Calculated properties

* RbMg2Cl5 (space group Cmcm): r2SCAN+rVV10 Mg NQCC (absolute value) 6.75 MHz, highest NQR transition frequency for Mg 1.97 MHz
* rhombohedral ScCrB$_2$O$_6$ (space group R$\bar{3}$, #148): r2SCAN+U shifted to the HSE06 gap n$_∞$ 1.89, optical permittivity ε$_{opt}$ 3.58, real part of the complex refractive index at 589 nm 1.92, birefringence in the long-wavelength limit 0.069, birefringence (λ = 589 nm) 0.073, Abbe's number 43